Simulation summary

bare Cu(111) surface, ordered monolayer of the alcohol C18H38O (R-OH → RO* + ½ H2, R = octadecyl), 4.55 molecules per nm², 1 per cell
functional: BEEF-vdW on rev-vdW-DF2 geometries
remark: not checked against measurements
per-molecule reaction energy ΔEr (from the uncoated surface and gaseous reactant, ΔEr < 0 favorable): -1.06 eV
substrate workfunction (WF) before SAM deposition: 4.98 eV

pristine m-HfO2(001), ordered monolayer of the thiol C11H24OS (R-SH → RS* + H*, R = 11-hydroxyundecyl, H* on a surface anion), 2.53 molecules per nm², 2 per cell
functional: optB88-vdW on rev-vdW-DF2 geometries
remark: not checked against measurements; includes a rearrangement of the surface
per-molecule reaction energy ΔEr (from the uncoated surface and gaseous reactant, ΔEr < 0 favorable): -2.79 eV

bare Co(0001) surface, ordered monolayer of the thiol C8H18S (R-SH → RS* + ½ H2, R = octyl), 3.81 molecules per nm², 1 per cell
functional: optB88-vdW on rev-vdW-DF2 geometries
remark: not checked against measurements
per-molecule reaction energy ΔEr (from the uncoated surface and gaseous reactant, ΔEr < 0 favorable): -2.49 eV

adsorbate-free α-Al2O3(0001), ordered monolayer of the alcohol C12H26O (R-OH → RO* + H*, R = dodecyl, H* on a surface anion), 3.41 molecules per nm², 2 per cell
functional: rev-vdW-DF2
remark: not checked against measurements
per-molecule reaction energy ΔEr (from the uncoated surface and gaseous reactant, ΔEr < 0 favorable): -2.60 eV
energy change per unit area on reaction of the gas with the uncoated surface (negative if energy is released): -8.9 eV/nm²

bare Ru(0001) surface, ordered monolayer of the carboxylic acid C12H24O2 (R-COOH → RCOO* + ½ H2, R = undecyl), 3.97 molecules per nm², 1 per cell
functional: rev-vdW-DF2
remark: not checked against measurements
per-molecule reaction energy ΔEr (from the uncoated surface and gaseous reactant, ΔEr < 0 favorable): -2.14 eV
energy change per unit area on reaction of the gas with the uncoated surface (negative if energy is released): -8.5 eV/nm²
substrate workfunction (WF) before SAM deposition: 5.34 eV

bare W(110) surface, ordered monolayer of the amine C8H19N (R-NH2 → RNH2*, R = octyl), 4.04 molecules per nm², 2 per cell
functional: BEEF-vdW on rev-vdW-DF2 geometries
remark: not checked against measurements
per-molecule reaction energy ΔEr (from the uncoated surface and gaseous reactant, ΔEr < 0 favorable): -1.20 eV
substrate workfunction (WF) before SAM deposition: 5.07 eV

bare Mo(110) surface, ordered monolayer of the carboxylic acid C13H10O2 (R-COOH → RCOO* + ½ H2, R = biphenyl-4-yl), 3.58 molecules per nm², 1 per cell
functional: BEEF-vdW on rev-vdW-DF2 geometries
remark: not checked against measurements; a carboxylate has bent over, and binds through its carbon too
per-molecule reaction energy ΔEr (from the uncoated surface and gaseous reactant, ΔEr < 0 favorable): -2.11 eV